Calculated properties

When Au5NiBi [P4/mmm] is calculated with hybrid DFT (HSE06), the density of states within about 0.2 eV of the Fermi energy is 0.379 states/eV per atom, the C11 is 134.2 GPa, the C12 is 105.8 GPa, the C13 is 92.02 GPa, the C33 is 145.9 GPa and the C44 is 32.05 GPa.

When Zr2Al3Ni [R-3m] (on the lattice of Zr2Fe3Ni) is calculated with hybrid DFT (HSE06), the calculated E_g is 0.0 eV.

When copper molybdate [P2/c] is calculated with DFT (r2SCAN), the ρ_calc is 5.729 g/cm3, the avg. NN distance r_NN is 1.846 angstrom, the unit cell dimension a is 4.628 angstrom, the unit-cell edge length b is 5.804 angstrom, the c-axis length is 4.826 angstrom and the ∠(a, c) of the conventional cell is 91.87 °.

When FePd3Ni2 [Cmmm] is calculated with DFT (r2SCAN), the polycrystalline longitudinal sound velocity is 5.343 km s⁻¹, the polycrystalline transverse sound velocity is 2.758 km s⁻¹ and the elastic-constant Debye temperature T_D is 389.6 K.

We ran DFT (PBEsol) on Cr3Fe [Cmcm] (-2.4% biaxial strain in the (001) plane, other dimensions held) and found that its magnetic moment is 0.4 Bohr magnetons per atom.

When Pt8Sn [I4/mmm] (biaxially strained by +1.6% in the (110) plane, cell otherwise fixed) is calculated with PET-OMat-S (machine-learned potential), the energy relative to the unstrained structure is 10.71 meV/atom and the mean in-plane stress σ_∥ (positive = tensile) is 6.404 GPa.

When Mg3CdSn2O6 [P4mm] is calculated with HSEsol, the calculated smallest direct gap is 2.101 eV.

We ran PET-OMat-S (machine-learned potential) on NaRhS2 [P-3m1] and found that its average volume per atom is 18 Å^3/atom.

We ran hybrid DFT (HSE06) on Sr2Pd2TeSeO12 [C2] and found that its conduction-band effective mass is 2.37 m0.

We ran DFT (PBEsol) on BeHgZn3S5 [Imm2] and found that its polycrystalline transverse sound velocity is 2.560 km s⁻¹ and its elastic-constant Debye temperature T_D is 318.4 K.

When CdFeC2O6 [R-3] is calculated with DFT (r2SCAN), the magnetic moment is 0.4 Bohr magnetons per atom.

When NbIrCoAl [P42/mmc] is calculated with PET-OMat-S (machine-learned potential), the formation energy is -0.4 eV per atom.

We ran SCAN+rVV10 on Si5CSn4 [R3m] (at 1.5 GPa) and found that its density of states within about 0.2 eV of the Fermi energy is 0.065 states/eV per atom.

We ran hybrid DFT (HSE06) on BaCuPb2 [Cmcm] and found that its calculated E_g is 0.0 eV.

We ran DFT (r2SCAN) on CuAlTe2 [Pmn21] and found that its average volume per atom is 28 Å^3/atom.

We ran TPSS on KAgO2 [Pmmm] and found that its calculated smallest direct gap is 1.369 eV.